crystal, symmetry, system, functional, remark, result, experiment
Ga4Mg4Nd3(121), "Immm, #71", -, r2SCAN, "on (121), next to Ga and Nd", activation barrier E_a for H2(ads) dissociation calculated with the r2SCAN functional 0.04 eV; r2SCAN dissociative adsorption energy of H2 (adjacent fragments) -0.95 eV; TS energy for H2 bond scission calculated with the r2SCAN meta-GGA -0.21 eV, -
Ba2Li3N4Ta(10-1), "C2/c, #15", -, r2SCAN, -, E_surf 0.64 J/m^2, -
AgCdInS3, "C222, #21", -, HSE06, -, calculated minimum direct energy gap 1.51 eV, -
NbO, Pm-3m, -, r²SCAN+rVV10, -, D_calc 7.28 g/cm3; decomposition energy (negative if stable) -49 meV/atom; energy of cohesion 7.07 eV atom⁻¹; total density of states (TDOS) at E_F 0.35 per eV per atom, "density 7.3 g/cm³ (X-ray), cohesive energy 7.3 eV per atom (heat of atomization of crystalline solid)"
SiTe4Zn2, "I-4, #82", -, HSE06, -, heat of formation -0.38 eV atom⁻¹, -
Cu3Pb, Pmmn, -, r2SCAN, -, heat of formation 0.18 eV atom⁻¹, -
S32Sn15Ti(01-12), "R-3m, #166", -, r2SCAN, -, E_surf 0.42 J/m^2, -
Zn2SiO4, Pbca, Ru on Si's site, "r²SCAN, against HSE06's band edges", -, donor transition level below the conduction band minimum 1.91 eV; acceptor transition level relative to the valence band maximum 3.99 eV; deepest defect level measured from the nearest band edge 1.91 eV, -